First-principles data

According to ωB97M-V//r2SCAN+rVV10, the etch step (*Si)SiH2F + HF(g) → *SiH + SiH2F2(g) (HF breaking the last Si-Si back bond) on Si(111) with one H on each top Si atom (surface area of 1.15 nm² per cell) (remark: not checked against measurements) has an adsorption energy before reaction (negative if bound) of -0.29 eV, a reaction energy (from the separated reactants to the separated products) of -1.32 eV, a reaction energy (from the separated reactants to the adsorbed products, before desorption) of -1.44 eV and a desorption energy of the gaseous product of 0.12 eV.

According to HSE06-D3(BJ)//r2SCAN+rVV10, the reaction O-AlMe(OiPr)* + H → O-AlMe* + iPrOH (ligand's removal by a hydrogen atom; following O-H* + AlMe2(OiPr) → O-AlMe(OiPr)* + CH4; the grafted Al is bonded to one O and one OH of the surface) on silanol-terminated SiO₂(101) in the α-cristobalite structure, α_OH = 4.9 OH/nm² (single silanols only) (A = 1.63 nm² per surface cell) (remark: not checked against measurements) has an adsorption energy before reaction (negative if bound) of -0.02 eV, a reaction energy (from the separated reactants to the separated products) of 0.99 eV, a reaction energy (from the separated reactants to the adsorbed products, before desorption) of 0.31 eV and a desorption energy of the gaseous product of 0.68 eV.